Within PET-MAD-S 1.6 (machine-learned potential), TaMoW4 [C2/m] is found to have a lowest zone-center optical phonon frequency (negative if imaginary) of 120.3 cm^-1.
Sn3O4 [P21/c] was studied in r2SCAN+rVV10, where its G_VRH equals 34.53 GPa, its Young's modulus E in the Hill approximation equals 81.30 GPa and its Hill-averaged Poisson ratio equals 0.177.
Cd3Pb2Se3TeS [Cm, #8] was studied in PET-OMat-S (machine-learned potential), where its bulk modulus K equals 31 GPa.
Cr2CdC [R3m, #160] was studied in RPA@PBEsol (remark: doubtful: it includes the strain energy of another functional's geometry), where its formation enthalpy equals 0.02 eV/atom.
Within r2SCAN+SOC, Ta4W5 [I4/mmm, #139] is found to have an electronic density of states near the Fermi level (within about 0.2 eV) of 0.592 states/eV per atom.
Y3CoZn2Al3 [P-62m, #189] was studied in SevenNet-l3i5 (machine-learned potential) (remark: without LO-TO splitting), where its highest phonon wavenumber at q = 0 (without LO–TO splitting) equals 269 cm^-1.
Within DFT-HSE06, ordered HfSb0.5As0.25P0.25 [P-3m1, #164] is found to have a calculated band-gap energy of 0.00 eV.
MoMnGaC [P-3m1, #164] was studied in DFT (LDA), where its electronic density of states near the Fermi level (within about 0.2 eV) equals 0.483 states/eV per atom, its spin polarization near the Fermi level equals -30.13 % and its maximum local spin moment equals 2.060 Bohr magnetons.
Within r2SCAN-L, MgLi2SiSe4 [I-42m, #121] is found to have a formation enthalpy of -1.06 eV/atom.
H-type lanthanum pyrosilicate (-0.8% uniaxial strain parallel to [010]) was studied in DFT-r2SCAN, where its calculated min. direct gap equals 5.414 eV.
Within DFT-r2SCAN, blue gold (AuIn2) (+0.75% uniaxial strain parallel to [111]) is found to have an a-axis length of 6.578 Å, a mass density of 9.955 g/cm3, an average nearest-neighbor distance ⟨dNN⟩ of 2.846 Å, a shortest In–X distance (X in the first shell) of 2.846 Å, a maximum distance from In to its first-shell neighbors of 2.856 Å and a mean lateral strain ε_lat of -0.311 %. In experiments on unstrained AuIn2 (Fm-3m), the density is 10.3 g/cm³. In experiments on unstrained AuIn2 (fluorite, Fm-3m), a = 6.502 Å.
Within r2SCAN+rVV10, HfSn2SSe5 [P3m1, #156] is found to have an atomic volume of 25.6 Å³ per atom.
Within DFT-r2SCAN, Ni2AgCu4 [Imm2, #44] is found to have an a-axis length of 2.615 Å, a b-axis length of 3.470 Å, a c of 18.50 Å, a mass density of 9.484 g/cm3 and an average nearest-neighbor distance ⟨dNN⟩ of 2.498 Å.
ordered Ba0.5Sr0.5SnH6 [R-3m, #166] was studied in PBEsol0, where its calculated band-gap energy equals 2.45 eV.
Mg3Hg2S5 [I-4m2] was studied in PET-MAD-S 1.6 (machine-learned potential), where its formation enthalpy equals -1.09 eV/atom.
MnFe4Pt3Pd4 [Pmmm, #47] (+4.5% shear, axes [100] and [010]) was studied in HSE12s (remark: not the ground state), where its calculated band-gap energy equals 0.00 eV.
Within DFT-HSE06, LaLu2TaO7 [Cmcm, #63] is found to have a strong optical absorption onset E_onset at 10 μm⁻¹ of 5.914 eV, a reflectance at 589 nm of 11.80 %, a refractive index n (λ = 589 nm) of 2.046, an absorption index k at 589 nm of 0.000, a refractive index n (λ = 193 nm) of 2.787 and an absorption index k at 193 nm of 0.550.
Within rev-vdW-DF2, Sc2S [P-3m1, #164] is found to have an electronic density of states near the Fermi level (within about 0.2 eV) of 0.929 states/eV per atom.
Within MEAM (force field), Fe7Cr6 [R-3m, #166] ((0001) biaxial strain, ε = +1%) is found to have an atomic volume of 12.4 Å³ per atom.
Hf5C4P [Immm, #71] was studied in DFT-r2SCAN, where its formation enthalpy equals -1.10 eV/atom.
Within DFT-HSE06, Na4Y2ScInS8 [C2/m, #12] (+3% biaxial (100) strain at constant perpendicular cell length) is found to have a calculated min. direct gap of 2.117 eV and a median of the energy distribution of optical transitions of 6.653 eV.
Within DFT-HSE06, CsRbPdSi2 [P3m1, #156] is found to have a calculated min. direct gap of 0.959 eV and a hole conductivity effective mass (directional harmonic mean) of 0.653 m_e.
Within PET-OMat-S (machine-learned potential), V2CoMg [F-43m, #216] is found to have an atomic volume of 13.8 Å³ per atom.
Sr2AgGa [R3m, #160] was studied in DFT-r2SCAN, where its electronic density of states near the Fermi level (within about 0.2 eV) equals 0.727 states/eV per atom and its ⟨vF⟩ equals 3.819 10⁵ m/s.
CSe2 [P42/mnm] (at 0.5 GPa) was studied in r2SCAN+D3(BJ), where its single-crystal elastic constant C33 equals 12.83 GPa, its single-crystal elastic constant C44 equals 4.79 GPa and its Hill-averaged Poisson ratio equals 0.350.
Within SevenNet-0 (machine-learned potential), V2NbCo3 [P4/mmm, #123] (remark: doubtful: it relaxed to a cell whose proportions differ from the given one's by over 8%) is found to have a lowest zone-center optical phonon frequency (negative if imaginary) of -61.47 cm^-1.
Y3Li4Ge4 [Immm, #71] (with the lattice vectors of Y3Cu4Ge4) was studied in DFT-r2SCAN, where its average nearest-neighbor distance ⟨dNN⟩ equals 2.635 Å and its average distance from the Li site to its 5 nearest neighbors equals 2.533 Å.
HfPdAg [I4mm, #107] was studied in WC, where its atomic volume equals 17.3 Å³ per atom.
Within DFT-HSE06, Ce3Ni2B2N3 [I4/mmm] (-1% biaxial strain in the (001) plane) is found to have a calculated band-gap energy of 0.00 eV.
TeSe [P6_3mc, #186] was studied in DFT-HSE06 (remark: doubtful: it includes the strain energy of another functional's geometry), where its total energy with respect to the P1 structure equals 325.6 meV per atom.
Mn4CoPd15 [P4/mmm, #123] was studied in MACE-MPA-0 (machine-learned potential), where its atomic volume equals 15.3 Å³ per atom.
Within DFT-r2SCAN, Cu2HgSnSSe3 [Cm, #8] (-1.5% uniaxial strain parallel to [001]) is found to have a maximum distance from Sn to its first-shell neighbors of 2.580 Å and a mean lateral strain ε_lat of 0.509 %.